Simulation summary

Calculations on an As-on-Si substitution (AsSi) in TiPdSi (#62) (sublattice concentration 1/16) with HSE06 yield a theoretical E_LUMO − E_HOMO of 0.000 eV. Calculations on the (101) surface of AgCu9 (P4/mmm) (10.2 Å film) with HSEsol (remark: doubtful: it includes the strain energy of another functional's geometry) yield a specific surface energy of 1.62 J m⁻².